First-principles data

crystal  space group  experiment  functional  remark  energy of formation [eV/atom]
MgHg4Zn3S8  P3m1  -  PET-MAD-S 1.6 (machine-learned potential)  -  -0.67
Cs2MgPb  Cmcm  -  SOGGA  -  -0.10
ordered Nb0.75Ta0.25Co  P4/mmm  -  WC  doubtful: it includes the strain energy of another functional's geometry  -0.06
Hf3Zr3RhSb2  P-62m  -  PBEsol  -  -0.69
CeLi2In  Fm-3m  -  SevenNet-0 (machine-learned potential)  -  -0.21
PbCuF4  C2/m  -  HSE06  doubtful: it includes the strain energy of another functional's geometry  -2.13
ScAgNiGa  P-6m2  -  PBEsol  -  -0.43
Lu2NBi  P4/nmm  -  SOGGA11  -  -1.32
YRu2Zn3  P6/mmm  -  OFR2  doubtful: it includes the strain energy of another functional's geometry  -0.21
Ag4ScGaB2S8  C2  -  PBEsol  -  -0.55
AlAs  Cmcm  AlAs (zincblende, F-43m): formation enthalpy = -116.3 kJ/mol (300 K)  WC  -  -0.24
Zn6SnS3Se4  Cm  -  MACE-MPA-0 (machine-learned potential)  -  -0.56
CrRh4RuAl2  P4/mmm  -  LDA  -  -0.42
IrSbTe  Pmn2_1  -  MACE-MPA-0 (machine-learned potential)  -  -0.43
La8As2Sb2SeS3  C2/m  -  r²SCAN  -  -2.04
PtCu3Al  Imm2  -  optPBE-vdW  -  -0.34